Simulation summary

ordered In<sub>0.5</sub>Ga<sub>0.5</sub>S in Pmn2<sub>1</sub> | rSCAN (remark: doubtful: it includes the strain energy of another functional's geometry) | ΔE<sub>mix</sub> vs. Pnnm InS and Pnnm GaS: 14.02 meV per atom